r²SCAN run on CuCrTiS4 (Pnma) finished: energy separation to the next valence band of the same spin = 0.05 eV
r²SCAN+U run on BiCrF6 (R-3) finished: effective mass of electrons in the (001) plane = 1.2 m₀, c-axis electron effective mass = 1.2 m₀